Calculated properties

[DFT (r2SCAN)] Ba2MgSi2O7 in P-421m, (102) surface: γ_surf = 1.03 J m⁻²
[DFT (r2SCAN)] SrTa2Sb2O9(310) slab in I4/mmm (remark: perhaps lowered by a distortion): γ_surf = 0.69 J m⁻²
[DFT (r2SCAN)] Li3Ir in Fm-3m, (311) surface: γ_surf = 0.12 J m⁻²
[r2SCAN+rVV10] Ba2TeO5 in C2/c, (10-1) surface: γ_surf = 0.82 J m⁻²
[DFT (r2SCAN)] tetragonal barium metatitanate(210) slab in P4mm: γ_surf = 0.98 J m⁻²
[DFT (r2SCAN)] YAu2Zn3(10-13) slab in P6/mmm (remark: perhaps lowered by a distortion): γ_surf = 1.33 J m⁻²
[r2SCAN+rVV10] zinc tin antimonide(213) slab in I-42d (remark: may be polar): γ_surf = 0.71 J m⁻²
[r2SCAN+rVV10] CsScW2O8(0001) slab in P-3m1 (remark: may be polar): γ_surf = 0.83 J m⁻²
[r2SCAN+rVV10] TiFeSb in F-43m, (110) surface: γ_surf = 1.75 J m⁻²
[DFT (PBEsol)] V3Zn(310) slab in Pm-3n: γ_surf = 2.55 J m⁻²
[DFT (r2SCAN)] SrAg2Si2(101) slab in I4/mmm: γ_surf = 1.00 J m⁻²
[DFT (r2SCAN)] BaNi2Si2 in I4/mmm, (105) surface, no spin: γ_surf = 0.84 J m⁻²
[DFT (r2SCAN)] CrUO4 in Pbcn, (111) surface: γ_surf = 1.25 J m⁻²
[r2SCAN+rVV10] Hf6RePb2 in P-62m, (11-21) surface: γ_surf = 1.94 J m⁻²
[DFT (r2SCAN)] LaMg3Ir(011) slab in P21/m: γ_surf = 0.83 J m⁻²
[DFT (r2SCAN)] Mn2Co4NiSiB2(211) slab in P4/mbm: γ_surf = 2.68 J m⁻²